PBEsol on HSE06 geometries gives Ti on Hf's site in monoclinic HfO2 (space group P21/c) (charge +1, spin 1/2, about C1 symmetry, nucleus: Ti with 7 O at 1.88 to 2.24 Å, part of the defect, 2.07 Å from the atom with the most spin) (remark: transition-metal guests' couplings missed their lab check; the orbital term is left out, and may be large) a ⁴⁷Ti anisotropic hyperfine coupling b (A∥ = a + 2b) of -0.15 MHz.